First-principles data

Crystal, Space group, Case, Method, Remark, Result
rhombohedral graphite (C), R-3m, +1.5% biaxial strain in the (0001) plane, LDA, "doubtful: the pseudopotential, basis or grid may have caused an error", energy relative to the unstrained cell 12.96 meV/atom
CuAu-ordered Ga2AsSb, P-4m2, -, r2SCAN, -, volume 25.7 Å³ per atom